First-principles data

## Si0.5Ge0.5(100)-(2×1), with one Cl on each dimer atom, reaction BCl3 → BCl2* + Cl* (with further changes of bonds, opening one of the surface's Si-Ge bonds), 1.22 nm² cell
rev-vdW-DF2//r²SCAN+rVV10 results
remark: r2SCAN+rVV10 missed its lab check on barriers; one random arrangement of the alloy
transition-state energy relative to the adsorbed state: 1.71 eV
energy of the transition state with respect to the separated reactants: 1.48 eV

## fully H-covered Si(111) (one terminal H per top Si), surface Si atom (bonded to 3 Si, and to O of the adsorbate; level with the adsorbate-free surface's top heavy atom) beside reacted acetylacetone (enol) (turned into C5H9O2 (with H from the slab, on Si)), adsorbed at a surface density of 0.87 × 10¹⁴ per cm²
r²SCAN on r²SCAN+rVV10 geometries results
remark: other products may be lower
Si Bader charge (ground state): 0.87 e
final-state Bader charge of Si, including the core-hole charge: -0.33 e

## A15 Mo3Si in Pm-3n
r²SCAN+rVV10//rev-vdW-DF2 results
harmonic formation enthalpy at 298 K: -0.342 eV/atom

## amorphous oxide with a metal composition of In:Ga:Zn = 1:2:1, Zn atom (bonded to 4 O; 3.94 Å from the defect) at an O vacancy holding two H (charge 0; as two H on metals; the missing O was bonded to 1 Ga and 3 Zn; nearest metals Zn at 1.7 Å, Zn at 1.9 Å, Zn at 1.9 Å, Ga at 2.4 Å and In at 3.5 Å)
r²SCAN results
remark: not checked against measurements; a learned potential made the glass; includes a lasting rearrangement of the glass; with the core hole its sign may differ
initial-state Zn 1s core-level shift (CLS) from the mean Zn binding energy in the defect-free film: -0.34 eV
change in the atom's initial-state Zn 1s binding energy on introducing the defect: -0.05 eV

## pair of neutral Sc and Ag atoms in vacuum, lowest electronic state found, head-on collision, vs. center-of-mass energy
scalar-relativistic CCSD(T) results
remark: not checked against measurements
distance of closest approach at 1000 eV: 0.596 Å
distance of closest approach at 3000 eV: 0.4081 Å

## gaseous AlMe(SH), name: methyl(sulfanyl)aluminium
ωB97X-D3(BJ) results
aluminum–carbon distance: 1.964 Å
aluminum–sulfur distance: 2.197 Å
θ_C-Al-S: 115 deg

## Al7BN8 in Cm, Cl on N's site, an ordered alloy, on the 2a site with 1 B + 3 Al neighbours at a mean 1.83 Å, with the pure elements as reservoirs
r²SCAN with HSE06 band edges results
remark: a lower state may be missing; not checked against measurements
E_form (E_F at midgap): 2.67 eV
most stable charge state with the Fermi level at midgap: 2 e

## amorphous InGaZnO4 of low density (5.24 g/cm³), O atom (neighbours Zn at 1.93 Å (which has 3 O), In at 2.11 Å (5 O), In at 2.14 Å (5 O); 3.42 Å from the defect) at an O vacancy (charge +2; the missing O was bonded to 2 Ga and 1 Zn; nearest metals Ga at 2.2 Å, Zn at 2.3 Å, Ga at 2.6 Å, Zn at 3.0 Å and Ga at 3.3 Å)
r²SCAN ΔSCF results
remark: not checked against measurements; a learned potential made the glass; the structure isn't a minimum in HSE06; includes a lasting rearrangement of the glass; without the cell's charged background, about 0.2 eV higher per unit of positive charge
O 1s binding energy relative to the average for oxygen in the defect-free film: -1.04 eV

## the reaction CH3CHCH2* → CH2CHCH2* + H* on Al/Ni-terminated NiAl(110)
optB88-vdW//rev-vdW-DF2 results
remark: the same calculation in rev-vdW-DF2 missed its lab check
activation energy (E_a) relative to the adsorbed reactant state: 1.06 eV
transition-state level on the energy profile, with the gas-phase reactant as zero: 0.68 eV

## pair of neutral K and Tl atoms in vacuum, pair energy minus the sum of the isolated-atom energies, lowest state found
scalar-relativistic LDA results
remark: not checked against measurements; lacks spin-orbit coupling, which matters here
interaction potential at an internuclear distance of 2.8 Å: -0.391 eV
interaction potential at an internuclear distance of 3 Å: -0.618 eV

## solution-phase oxidation by HO2⁻ of the Si–Si linkage in Si(OH)2F–SiH3 (a cluster mimicking silicon, with water as solvent), microsolvated by 3 additional H2O, c(etchant) = 1 mol/L, oxidation in multiple steps
LC-ωPBE-D3(BJ)/SMD//B3LYP-D4 results
remark: this method missed its lab check
Gibbs free energy barrier at 25 °C (largest rise from the reactants or any preceding minimum): 56.2 kJ/mol
log10 of the reaction rate per bond in 1/s from the Eyring equation at 25 °C with 1 M etchant: 2.9

## gas-phase dissociation GaH3(thf)⁺ → GaH2(thf) + H⁺, thf: tetrahydrofuran
ωB97M-V//ωB97X-D3(BJ) results
remark: not checked against measurements
reaction energy for dissociation at 0 K: 8.30 eV

## Mo(110) (clean surface), reaction MoO2Cl2 → MoO2Cl* + Cl* at a full inhibitor layer of aniline (bound by aniline → C6H6N* + ½ H2; 2.6 per nm²), A = 1.54 nm² per cell
r²SCAN+rVV10 results
remark: not checked against measurements
ΔE, separated reactants → adsorbed products: -0.43 eV

## 2H-phase WSe2 (P63/mmc) with 4.17% Ta-for-W substitution (dopant concentration 6.7×10²⁰ cm⁻³), layered crystal in bulk form, neutral dopant superlattice, r2SCAN+rVV10 cell parameters of the undoped host, SOC excluded
HSE06 on r²SCAN+rVV10 geometries results
remark: this method missed its lab check
calculated bandgap shift upon doping, measured between the host-like band edges: -0.070 eV

## reconstructed, initially bare β-Ga2O3(010) surface with 7.3 HF/nm² adsorbed, surface area of 1.37 nm² per cell
HSE06//r²SCAN+rVV10 results
remark: a rebuilt layer, which a real surface needn't reach
vacuum-level shift ΔE_vac from the unmodified surface, with the slab-interior potential as reference: 0.23 eV

## α-cristobalite SiO2(101) with 4.9 Si-CH3 per nm², band of the rock of CH3 bonded to Si (mixed with the motion of the slab's own bonds; 16 modes per cell), in-plane cell area of 1.6 nm²
rev-vdW-DF2 results
remark: not checked against measurements; less sure, as it couples to atoms that were held
IR intensity per cell from the dynamic dipole normal to the surface: 99 km/mol

## Si2N2O in Cmc21, F on O's site next to O on N's site, charge 0
r²SCAN results
remark: such values missed their lab check
N 1s XPS binding energy shift from the pristine host (initial-state approximation, one atom 2.0 Å away from the defect center): 0.04 eV
N 1s XPS binding energy shift from the pristine host (initial-state approximation, one atom 2.1 Å away from the defect center): 0.13 eV
O 1s XPS binding energy shift from the pristine host (initial-state approximation, one atom 2.3 Å away from the defect center): 0.61 eV
N 1s XPS binding energy shift from the pristine host (initial-state approximation, one atom 3.2 Å away from the defect center): 0.05 eV
N 1s XPS binding energy shift from the pristine host (initial-state approximation, one atom 3.3 Å away from the defect center): 0.12 eV
O 1s XPS binding energy shift from the pristine host (initial-state approximation, one atom 3.4 Å away from the defect center): 0.15 eV

## W(110) (clean surface), reaction HfCp(NMe2)3 → Hf(C5H5)(NMe2)2* + NMe2* (HfCp(NMe2)3 = (cyclopentadienyl)tris(dimethylamido)hafnium) at a full inhibitor layer of C6H6 (bound by C6H6 → C6H5* + ½ H2; 2.7 per nm²), A = 1.48 nm² per cell
rev-vdW-DF2//r²SCAN+rVV10 results
remark: not checked against measurements; from a constrained structure, not a true saddle; the inhibitors move aside, over an unknown barrier
energy of the transition state with respect to the separated reactants: 2.30 eV
transition-state energy relative to the adsorbed state: 3.08 eV
E_TS(inhibited) − E_TS(uninhibited), each at its best site: 4.68 eV

## monoclinic (P21/c) ZrO2 with In on 6.25% of the cation sites and compensating vacancies on 1.56% of the O sites, stress-free, one quasi-random Zr30In2O63 cell
r²SCAN results
remark: not checked against measurements
shortest pseudocubic lattice parameter: 5.164 Å
intermediate edge length of the pseudocubic cell: 5.221 Å
largest pseudocubic lattice parameter: 5.339 Å

## single O atom inserted into amorphous Ir45Ta55, in one cell, at the highest saddle of the easiest endless path, with nearby atoms Ta 1.96, Ta 2.00, Ta 2.01, Ir 2.19 Å away, without zero-point energy
PBEsol on rescaled r²SCAN geometries results
remark: not checked against measurements; for H in metallic glasses such barriers are mostly above the measured ones; a learned potential made the glass
permeation activation energy (per atom, referenced to gas-phase triplet O2): -1.53 eV
activation energy for diffusion: 2.42 eV

## cation-codoped polar orthorhombic HfO2 containing Al (12.5% of cation sites) and Nb (12.5% of cation sites), unstressed, disorder represented by a single Hf24Al4Nb4O64 quasirandom cell
r²SCAN+rVV10 results
cell volume normalized per cation site: 32.66 Å3
⟨δ_polar⟩ of the anions from fluorite sites: 0.211 Å

## the aqueous reaction H2O + SiF(OH)2(CH2SiH3) → SiH3(CH3) + SiF(OH)3, undissociated molecules at 1 mol/L in pure water, no explicit solvent
ωB97M-V/C-PCM//B3LYP-D4 results
remark: checked against only a few measurements
Gibbs free energy of reaction at 25 °C: -96.8 kJ/mol

## hexagonal gallium nitride, Li dopant on a Ga site, charge 0, spin 1, about Cs symmetry, nucleus: Ga with 4 N at 1.92 to 1.94 Å, 1.94 Å from the atom with the most spin, mean of 3 alike
HSE06 results
⁶⁹Ga nuclear quadrupole coupling eQV_zz/h: 13.3 MHz
nuclear quadrupole coupling asymmetry η: 0.44
Voronoi spin population of the atom: -0.005 electrons
local s-channel spin population (PAW-sphere projection): -0.006 electrons
p-projected spin magnetization within the atom's PAW sphere: -0.010 electrons
d-orbital spin population in the atom's PAW sphere: 0.010 electrons

## 4H-silicon carbide, H–Cl complex (H_{i}–Cl_{C}), 4H polytype, charge +1, C1 symmetry, local vibrational mode: the highest of 3, mainly a stretch of Si-H
HSE06 at r²SCAN's lattice results
mode frequency (harmonic): 2317 cm⁻¹

## gaseous Hf(NMe2)(OH), name: (dimethylamido)(hydroxo)hafnium
CCSD(T)//ωB97X-D3(BJ) results
remark: not checked against measurements
IE_v: 6.52 eV
adiabatic ionization potential: 6.24 eV
adiabatic electron affinity (AEA): 0.09 eV
vertical detachment energy (VDE) of the anion: 0.27 eV

## palladium monosilicide (PdSi) in Pnma, Si lattice sites left vacant at random, Si-site fraction 12%, overall site fraction 6.2/100
PBEsol results
remark: a cell changed shape, which a film might not allow
shortest Si–Si distance: 2.53 Å
shortest Si–Pd distance: 2.33 Å
shortest Pd–Pd distance: 2.79 Å

## gas-phase dissociative ionization e⁻ + InH3(SMe2) → InH3 + Me2S⁺ + 2 e⁻
ωB97M-V//ωB97X-D3(BJ) results
remark: not checked against measurements
thermochemical threshold at 0 K: 9.20 eV

## dissociation of adsorbed SiCl3 into adsorbed SiCl2 and Cl on Ni/Si-terminated NiSi(010) (b < a < c setting)
rev-vdW-DF2 results
remark: not checked against measurements
surface reaction energy ΔE, each adsorbate in its own cell: -0.71 eV

## gas-phase dissociative ionization e⁻ + GaMeF → GaF⁺ + CH3 + 2 e⁻
ωB97M-V//ωB97X-D3(BJ) results
remark: not checked against measurements
thermochemical threshold at 0 K: 11.30 eV

## single K atom on defective monolayer h-BN (free-standing, single B vacancy)
HSE06+rVV10 on r²SCAN+rVV10 geometries results
remark: not checked against measurements
barrier to cross the sheet from its landing position: 5.82 eV

## O vacancy with added NH near the interface of amorphous HfO2 on amorphous In2O3, d_int = 1.3 Å (in a-In2O3, from interface #1)
r²SCAN results
remark: one site in one model; a metastable level in HSE06; the glass itself may hold the carrier; the passivant doesn't stay bonded at the defect; a nearby site is lower; a lower state of another sort isn't counted; includes a wider rearrangement of the stack; its depth differs with its charge; the same calculation in HSE06 missed its lab check
ε(+3/+2) − E_VBM, a-In2O3: 0.73 eV

## reaction Ir(hfac)(CO)* → Ir(hfac)* + CO* on Ir(111), hfac: hexafluoroacetylacetonate
rev-vdW-DF2 results
remark: this method missed its lab check
activation energy (E_a) relative to the adsorbed reactant state: 0.44 eV